formula, space group, method, remark, mixing energy relative to Cr₃CuN and Cr₃CuC in the Pm3̄m structure [meV atom⁻¹]
Cr₆Cu₂CN, Fm3̄m, MACE-MPA-0 (machine-learned potential), doubtful: the cell and its end members may not have kept one structure, -10.98